| crystal | symmetry | system | functional | remark | result |
|---|---|---|---|---|---|
| TiSSe | - | V_Se (q = 0) defect in a sheet, supercell of 36 atoms | PBEsol | doubtful | near-Fermi-level density of states (DOS, window half-width ≈ 0.4 eV) 0.314 states/eV per atom; spin polarization near the Fermi level 11.59 % |
| Zr4Hf | P-6m2 | V_Hf (q = 0) defect, supercell of 40 atoms | PBEsol | - | near-Fermi-level density of states (DOS, window half-width ≈ 0.4 eV) 1.109 states/eV per atom |